{"formula": "Cu2GaInO4", "sg": "P-3m1", "xc": "PBEsol", "remark": "doubtful", "mean electronic relative permittivity": 5.723, "long-wavelength refractive index (mean over directions)": 2.392}
{"formula": "C2HfSi", "sg": "P3m1", "case": "+2% strain applied along the [0001] axis", "xc": "PBE", "calculated band gap [eV]": 1.03}
{"formula": "HgZnS2", "sg": "R3m", "xc": "PBE", "volume [Å³ per atom]": 23.3}
{"formula": "O4SiSn", "sg": "C2", "xc": "PBE0", "calculated smallest direct gap [eV]": 5.438}
{"formula": "InN4Sc2Y", "sg": "C2/m", "xc": "PBEsol", "calculated smallest direct gap [eV]": 1.238}
{"formula": "NbO5Ta", "sg": "Pmc21", "xc": "PBEsol", "volume [Å³ per atom]": 17.2}
{"formula": "BiNbO6Sr2", "sg": "I4/m", "xc": "PBEsol", "volume [Å³ per atom]": 14.6}
{"formula": "Ru2GaP", "sg": "P21", "xc": "PBEsol", "volume [Å³ per atom]": 13.6}
{"formula": "BiFeO6PbSr", "sg": "F-43m", "xc": "PBEsol", "remark": "not the ground state", "largest spin moment on one atom [μB]": 2.411}
{"formula": "Al4As2PSb", "sg": "Pmm2", "xc": "PET-MAD-S 1.6 (machine-learned potential)", "lowest optical phonon at the zone centre (negative if imaginary) [cm⁻¹]": 72.47}
{"formula": "NiSb", "sg": "Fm-3m", "xc": "PW91", "density of states within about 0.2 eV of the Fermi level [states/eV per atom]": 0.657, "mean Fermi velocity [10⁵ m/s]": 8.630, "energy relative to the P63/mmc structure [meV/atom]": 260.8}
{"formula": "MnZrO3", "sg": "R3c", "xc": "PBEsol", "remark": "not the ground state", "formation energy [eV per atom]": -2.60}
{"formula": "C14 Os2Sc", "case": "+1% strain applied along the [1-100] axis", "xc": "PBE", "volume [Å³ per atom]": 16.8}
{"formula": "CaLaSn6", "sg": "P4/mmm", "case": "(110)-plane biaxial strain: +1%", "xc": "PBEsol", "volume [Å³ per atom]": 26.5}
{"formula": "AgCa2Co", "sg": "P4/mmm", "case": "(001)-plane biaxial strain: +1%", "xc": "PBEsol", "density of states within about 0.2 eV of the Fermi level [states/eV per atom]": 0.999, "mean Fermi velocity [10⁵ m/s]": 2.609, "spin polarisation near the Fermi level [%]": -63.70, "largest spin moment on one atom [μB]": 0.988, "energy relative to the unstrained cell [meV/atom]": 0.439, "mean in-plane stress, positive in tension [GPa]": 0.417}
{"formula": "β-GaS", "case": "(0001)-plane biaxial strain: -2.25%", "xc": "PBE+D3(BJ)", "lowest optical phonon at the zone centre (negative if imaginary) [cm⁻¹]": 29.61}
{"formula": "In8TeSSe6", "sg": "Cm", "case": "-1.6% biaxial strain in the (100) plane", "xc": "PBE+D3(BJ)", "volume [Å³ per atom]": 29.1}
{"formula": "L10 PtZn", "sg": "P4/mmm", "xc": "PET-OMAD-S (machine-learned potential)", "formation energy [eV per atom]": -0.57}
{"formula": "SnSi5C4Ge2", "sg": "R3", "xc": "r2SCAN", "lattice constant a [Å]": 5.938, "lattice constant c [Å]": 16.91, "density [g/cm³]": 4.364, "mean distance to the nearest neighbour [Å]": 2.012}
{"formula": "Al3GaN4", "sg": "Cc", "xc": "WC", "remark": "doubtful: it includes the strain energy of another functional's geometry", "energy relative to the Pm order [meV/atom]": -0.456}
{"formula": "BaSrCuO3", "sg": "Imm2", "case": "+2% biaxial strain in the (001) plane", "xc": "SevenNet-0+D3(BJ) (machine-learned potential)", "energy relative to the unstrained cell [meV/atom]": 5.989, "mean in-plane stress, positive in tension [GPa]": 2.887}
{"formula": "GaAlN2", "sg": "P3m1", "xc": "r2SCAN", "calculated band gap [eV]": 3.38}
{"formula": "GaN4Sc3", "sg": "Pm", "xc": "PBEsol", "hole mass (harmonic mean over directions) [m_e]": 0.387}
{"formula": "Cl3K2Na", "sg": "P-3m1", "xc": "PBE", "lattice constant a [Å]": 4.330, "lattice constant c [Å]": 10.71, "density [g/cm³]": 1.983, "mean distance to the nearest neighbour [Å]": 3.040, "shortest distance from K to its first shell of neighbours [Å]": 3.143, "longest distance from K to its first shell of neighbours [Å]": 3.143}
{"formula": "cubic BaCl2", "case": "+0.5% strain applied along the [001] axis", "xc": "WC", "remark": "doubtful", "hole mass (harmonic mean over directions) [m_e]": 1.152}
{"formula": "MnNiSeTe", "sg": "P3m1", "xc": "LDA", "net magnetic moment [μB per atom]": 0.82}
{"formula": "Bi6Se5Te", "sg": "P3m1", "case": "(0001) biaxial strain, ε∥ = -1.5%, ε⊥ = 0", "xc": "PET-OMAD-S+D3(BJ) (machine-learned potential)", "energy relative to the unstrained cell [meV/atom]": 4.194, "mean in-plane stress, positive in tension [GPa]": -1.663}
{"formula": "Ba3Se9Ti2Zr", "sg": "P4mm", "xc": "SevenNet-l3i5 (machine-learned potential)", "lowest optical phonon at the zone centre (negative if imaginary) [cm⁻¹]": -70.01}
{"formula": "CuGaInO4", "sg": "R3m", "case": "+2% strain applied along the [0001] axis", "xc": "PBEsol", "volume [Å³ per atom]": 11.6}
{"formula": "W2MoVS8", "sg": "Pmm2", "case": "-2% uniaxial strain along [001]", "xc": "vdW-DF-C09", "density of states within about 0.4 eV of the Fermi level [states/eV per atom]": 0.244}
{"formula": "FeMn2O3", "sg": "P2/m", "case": "(001) biaxial strain, ε∥ = -2.25%, ε⊥ = 0", "xc": "PBE", "net magnetic moment [μB per atom]": 2.14}
{"formula": "WMoCSi", "sg": "P3m1", "case": "+1% biaxial strain in the (0001) plane", "xc": "PBE", "density of states within about 0.2 eV of the Fermi level [states/eV per atom]": 0.345, "mean Fermi velocity [10⁵ m/s]": 4.250, "energy relative to the unstrained cell [meV/atom]": 3.638, "mean in-plane stress, positive in tension [GPa]": 4.463}